| Formula | Space group | System | Method | Result |
|---|---|---|---|---|
| WMo3STe7 | Pm | +4.5% shear strain between [010] and [001] | optB88-vdW | density of electronic states g(E) within roughly 0.4 eV on either side of the Fermi level 0.340 states/eV per atom; strain-induced change in total energy 2.534 meV atom⁻¹; shearing stress (τ) 0.653 GPa |
| Hf5Zr2N7 | C2/m | +1% biaxial strain in the (010) plane | DFT-PBE | density of electronic states g(E) within roughly 0.4 eV on either side of the Fermi level 0.312 states/eV per atom; strain-induced change in total energy 3.530 meV atom⁻¹; avg. in-plane stress (+ = tension) 4.949 GPa |